Crystal, Space group, Case, Theory, Result
rhombohedral ZrS2 (zirconium(IV) sulfide), R-3m, (0001) in-plane biaxial strain of -1.5%, rev-vdW-DF2, energy difference ΔE with respect to the unstrained lattice 5.311 meV/atom; average in-plane stress (tensile positive) -2.398 GPa
ZnTiF6, Fm-3m, +1.5% biaxial strain in the (001) plane, r2SCAN meta-GGA, energy difference ΔE with respect to the unstrained lattice 4.295 meV/atom; average in-plane stress (tensile positive) 2.994 GPa
monoclinic Nb3TaAs2P2, Cm, (001) in-plane biaxial strain of -3.6%, DFT (PBEsol), energy difference ΔE with respect to the unstrained lattice 41.73 meV/atom; average in-plane stress (tensile positive) -11.96 GPa
tetragonal BiGd2O2, I4/mmm, +2% biaxial (001) strain at constant perpendicular cell length, CHGNet 0.3.0 (machine-learned potential), energy difference ΔE with respect to the unstrained lattice 7.836 meV/atom; average in-plane stress (tensile positive) 2.852 GPa
monoclinic ordered In0.5Al0.5Cl3, C2, (001) in-plane biaxial strain of +0.5%, vdW-DF-cx, energy difference ΔE with respect to the unstrained lattice 0.287 meV/atom; average in-plane stress (tensile positive) 0.363 GPa
orthorhombic Zn2PN3, Cmc21, (010) in-plane biaxial strain of +2%, DFT (PBEsol), energy difference ΔE with respect to the unstrained lattice 9.186 meV/atom; average in-plane stress (tensile positive) 6.972 GPa
cubic AuCaSrSb, F-43m, "+1.5% strain along [100], no Poisson relaxation", DFT (PBEsol), energy difference ΔE with respect to the unstrained lattice 1.437 meV/atom; stress along the uniaxial loading direction (positive for tension) 1.107 GPa
rhombohedral TlHF2, R-3m, -0.5% [0001] uniaxial strain, r2SCAN meta-GGA, energy difference ΔE with respect to the unstrained lattice 0.011 meV/atom; stress along the uniaxial loading direction (positive for tension) -0.046 GPa
tetragonal ordered Sc0.5Al0.5N, I41/amd, (001) in-plane biaxial strain of -0.75%, optPBE-vdW, energy difference ΔE with respect to the unstrained lattice 1.431 meV/atom; average in-plane stress (tensile positive) -2.876 GPa
Al4SiC4, P63mc, +1.5% biaxial strain in the (0001) plane, r2SCAN meta-GGA, energy difference ΔE with respect to the unstrained lattice 7.377 meV/atom; average in-plane stress (tensile positive) 6.819 GPa
rhombohedral Bi2MgTe4, R-3m, shear strain of +3.6% between the [0001] and [1-100] directions, optB86b-vdW, energy difference ΔE with respect to the unstrained lattice 3.390 meV/atom; shear component of the stress tensor 0.949 GPa
tetragonal ordered Hg0.2Zn0.8Te, I-4m2, shear strain of +1.2% between the [100] and [001] directions, DFT (PBEsol), energy difference ΔE with respect to the unstrained lattice 0.380 meV/atom; shear component of the stress tensor 0.348 GPa
tetragonal potassium azide, -, -2% [100] uniaxial strain, DFT-LDA, energy difference ΔE with respect to the unstrained lattice 0.958 meV/atom; stress along the uniaxial loading direction (positive for tension) -1.031 GPa
A-type yttria, P-3m1, (0001) in-plane biaxial strain of +1.6%, mBEEF, energy difference ΔE with respect to the unstrained lattice 6.088 meV/atom; average in-plane stress (tensile positive) 4.461 GPa
orthorhombic NH4At, Imm2, (001) in-plane biaxial strain of +1%, N12, energy difference ΔE with respect to the unstrained lattice 0.037 meV/atom; average in-plane stress (tensile positive) 0.177 GPa
orthorhombic Mn3FeB2, Fmm2, (001) in-plane biaxial strain of +2%, PET-OMat-S (machine-learned potential), energy difference ΔE with respect to the unstrained lattice 7.825 meV/atom; average in-plane stress (tensile positive) 6.998 GPa